Calculated properties

[r²SCAN] Ni3CuIn2 (space group P-6m2): out-of-plane (c-axis) ρλ product = 10.61 10⁻¹⁶ Ω m²
[GGA-PBEsol] tetragonal titanium(II) hydride: out-of-plane (c-axis) ρλ product = 13.77 10⁻¹⁶ Ω m², energy difference ΔE with respect to the fluorite structure = -2.73 meV/atom
[GGA-PBEsol] trigonal Ta₂WCN₂ (space group P3m1, no. 156) (remark: doubtful): out-of-plane (c-axis) ρλ product = 118.6 10⁻¹⁶ Ω m²
[GGA-PBEsol] AlB2-type TiB2 (space group P6/mmm), -4.5% biaxial strain in the (0001) plane, other dimensions held: out-of-plane (c-axis) ρλ product = 23.18 10⁻¹⁶ Ω m², E_strained − E_unstrained = 87.59 meV/atom, mean biaxial stress (tension positive) = -41.16 GPa
[r²SCAN] α-Ta2C (space group P-3m1), at 3 GPa: out-of-plane (c-axis) ρλ product = 19.57 10⁻¹⁶ Ω m²
[GGA-PBEsol] trigonal AuAg₂Sb (space group P3m1, no. 156): out-of-plane (c-axis) ρλ product = 11.99 10⁻¹⁶ Ω m²
[GGA-PBEsol] hexagonal ZrC₂ (space group P6/mmm, no. 191): out-of-plane (c-axis) ρλ product = 8.134 10⁻¹⁶ Ω m²
[BLYP] rock-salt zirconium(IV) carbide (space group Fm3̄m, no. 225), (001)-plane biaxial strain: +0.75%: out-of-plane (c-axis) ρλ product = 35.83 10⁻¹⁶ Ω m², E_strained − E_unstrained = 2.070 meV/atom, mean biaxial stress (tension positive) = 3.310 GPa
[GGA-PBEsol] tetragonal BaIn₄ (space group I4/mmm, no. 139): out-of-plane (c-axis) ρλ product = 52.95 10⁻¹⁶ Ω m²
[GGA-PBEsol] cubic metallic silver (space group Fm3̄m, no. 225), (001)-plane biaxial strain: -0.75%: out-of-plane (c-axis) ρλ product = 8.323 10⁻¹⁶ Ω m²
[GGA-PBEsol] hexagonal tantalum monophosphide (space group P6₃/mmc, no. 194), at the lattice parameters of VP: out-of-plane (c-axis) ρλ product = 16.46 10⁻¹⁶ Ω m²
[RPBE] Li3Ga2 (space group R-3m): out-of-plane (c-axis) ρλ product = 18.06 10⁻¹⁶ Ω m²